crystal, method, remark, result
reaction CH₂C(C)CH₂* + O* → CH₂C(C)CH* + OH* on the Mo(111) surface, harmonic transition-state theory on rev-vdW-DF2, this method missed its lab check on barriers, "log10 of the forward rate constant in s⁻¹ at 200 °C, per site at unit coverages 4.2; log10 of the forward rate constant in s⁻¹ at 300 °C, per site at unit coverages 5.7; log10 of the forward rate constant in s⁻¹ at 400 °C, per site at unit coverages 6.8; log10(k_rev/s⁻¹) at 300 °C, per site at unit coverages 6.8"
"conversion of surface-bound cyclo[C(CC)CCHCCHCH] to cyclo[C(CC)CCCCHCH] by O adatoms, with OH* as co-product, on Ru(101̄1)", harmonic transition-state theory on RPBE//rev-vdW-DF2, -, "log10 of the forward rate constant in s⁻¹ at 200 °C, per site at unit coverages -3.7; log10 of the forward rate constant in s⁻¹ at 300 °C, per site at unit coverages -0.8; log10 of the forward rate constant in s⁻¹ at 400 °C, per site at unit coverages 1.3; log10(k_rev/s⁻¹) at 300 °C, per site at unit coverages 6.7"
CH₂NH(a) → CHNH(a) + H(a) on the Ir(111) facet, harmonic transition-state theory on optB88-vdW//rev-vdW-DF2, the same calculation in rev-vdW-DF2 missed its lab check on barriers; the saddle has no imaginary mode on a rigid slab, "log10(k_f/s⁻¹) at 200 °C 6.5; log10(k_f/s⁻¹) at 300 °C 7.7; log10(k_f/s⁻¹) at 400 °C 8.6; log10(k_rev/s⁻¹) at 300 °C, per site at unit coverages 4.3; log10 of the reactive sticking probability at 300 °C 0.0"
the reaction CH2CH* → C2H2* + H* on Rh(111), harmonic transition-state theory on rev-vdW-DF2, this method missed its lab check on barriers, "log10(k_f/s⁻¹) at 200 °C 11.4; log10(k_f/s⁻¹) at 300 °C 11.7; log10(k_f/s⁻¹) at 400 °C 11.9; log10(k_rev/s⁻¹) at 300 °C, per site at unit coverages 7.3"
"cleavage of bromine from surface-bound NbBr₂, with NbBr and Br both staying adsorbed, on NbSi₂(101̄2) terminated by silicon", harmonic transition-state theory on rev-vdW-DF2, this method missed its lab check on barriers; the surface itself rearranges, log10(k_f/s⁻¹) at 200 °C 9.0; log10(k_f/s⁻¹) at 300 °C 9.7; log10(k_f/s⁻¹) at 400 °C 10.2
the reaction CH3I* → CH3* + I* on Si-terminated C49-TiSi2(021) (axes a < c < b), harmonic transition-state theory on optB88-vdW//rev-vdW-DF2, the same calculation in rev-vdW-DF2 missed its lab check on barriers, "log10(k_f/s⁻¹) at 200 °C 7.3; log10(k_f/s⁻¹) at 300 °C 8.3; log10(k_f/s⁻¹) at 400 °C 9.0; log10(k_rev/s⁻¹) at 300 °C, per site at unit coverages -8.4; log10 of the reactive sticking probability at 300 °C -2.5"